{"compound": "bare α-Al2O3(0001)", "system": "surface O atom (bonded to Al, and to Mo of the adsorbate; 0.9 Å above the adsorbate-free surface's top heavy atom) beside intact adsorbed MoOCl4, coverage 0.73 per nm²", "method": "HSE06 ΔSCF on r2SCAN+rVV10 geometries", "remark": "its lab check passed, but had no case like this; partly dissociated, with a bond stretched by over 18%; a bond of the surface opens; less sure, as electrons probably drifted into a level that the hole pulls down", "core-level O 1s binding energy (from the vacuum level of the adsorbate-free surface, calibrated to one measured line) [eV]": 536.99, "core-level O 1s binding-energy shift (relative to the substrate's own line) [eV]": 1.75}